With B2GP-PLYP-D3(BJ)//ωB97X-D3(BJ), we obtain for the gas-phase ion-pair formation e⁻ + Zn(NHMe)2 → Zn(NHMe)⁻ + NHMe⁺ (rearranged) + e⁻ (remark: not checked against measurements) a thermochemical reaction threshold ΔE(0 K) of 8.00 eV. With B2GP-PLYP-D3(BJ)//ωB97X-D3(BJ), we obtain for the gas-phase dissociative ionization e⁻ + HfCpH2 → HfCpH + H⁺ + 2 e⁻ (remark: not checked against measurements; a ground state's spin is unsure; a structure keeps a stray imaginary mode) a thermochemical reaction threshold ΔE(0 K) of 16.67 eV.